Q: What does HSE06 ΔSCF on r2SCAN+rVV10 geometries give for a surface N atom (bonded to 2 H and Ga; accepting 2 H bonds from N, donating 2 H bonds to N; level with the surface's top heavy atom; one of 9 alike) of GaN(0001), with NH2 on three in four of the top Ga atoms and NH3 on the rest (remark: its lab check passed, but had no case like this; the slab has an unscreened polarization field)?
A: The core-level N 1s binding energy (from the vacuum level, calibrated to one measured line) is 401.88 eV.

Task: estimate the a collision-limit estimate on PBE0-D3(BJ) result for the gas-phase reaction PtCl3 → PtCl2 + Cl (remark: not checked against measurements; spin-orbit coupling is treated only roughly).
Answer: log10 of an upper bound on the high-pressure rate constant in s⁻¹ (200 °C) -5.9, log10 of an upper bound on the high-pressure rate constant in s⁻¹ (300 °C) -2.2 and log10 of an upper bound on the high-pressure rate constant in s⁻¹ (400 °C) 0.4

Task: estimate the HSE06 result for Hf0.5Zr0.5O2 in the tetragonal P42/nmc phase with 3.12% aluminum and 3.12% tantalum substitution on the cation sublattice (stress-free, one quasi-random Hf15Zr15AlTaO64 cell) (remark: not checked against measurements; the tetragonal cell is distorted, and is tetragonal only on average).
Answer: calculated band gap (counting any defect levels) 5.53 eV

Q: What does transition-state theory on r2SCAN+rVV10 give for the reaction [O]* + MoCl5 → Cl* + [O]MoCl4 at a full inhibitor layer of butanoic acid (bound by nPrCOOH → C4H7O* + O* + ½ H2; 3.9 per nm²) on bare Mo(110) surface (1.54 nm² cell, gas at 10 Pa) (remark: not checked against measurements; the adsorbed precursor is ionized, so this holds only at about one per cell; with estimated vibrations)?
A: The Arrhenius activation energy of the reaction from the adsorbed state (400 °C) is 0.66 eV, the log10 of the prefactor of the reaction from the adsorbed state in s⁻¹ (400 °C) is 12.0 and the log10 of the rate constant of the reaction from the adsorbed state in s⁻¹ (400 °C) is 7.0.